[DFT (PBEsol)] Ga8LaSr (No. 12), +1.5% biaxial strain in the (001) plane: computed band gap = 0.00 eV
[r²SCAN+D3(BJ)] C4H20Cl6Ir2O6 (No. 2): computed band gap = 2.46 eV
[PBE0] BeSe2 (No. 58), at 6 GPa: computed band gap = 1.55 eV
[HSE06 hybrid DFT] Zn3MgSe2Te2 (No. 25): computed band gap = 2.20 eV